{"compound": "substitutional Y on an Hf site near the amorphous HfO2/amorphous InGaZn4O7 interface", "system": "0.7 Å from interface 1 in a-HfO2, coordinated by 5 O", "method": "TASK", "remark": "one site in one model; a metastable level in HSE06; involves a charge at which the stack's own anions bond to each other; the same calculation in HSE06 missed its lab check", "transition level above valence band of amorphous InGaZn4O7 (+1/0) [eV]": 0.64}
{"compound": "N interstitial near the amorphous Al2O3/amorphous InGaZn4O7 interface", "system": "interface 1, 1.7 Å into a-InGaZn4O7, charge +3: bonded to 1 Al + 2 O, charge -1: bonded to 1 O + 3 Zn", "method": "TASK", "remark": "one site in one model; a metastable level in HSE06; its depth differs with its charge; the same calculation in HSE06 missed its lab check", "transition level above valence band of amorphous InGaZn4O7 (+1/0) [eV]": 1.15}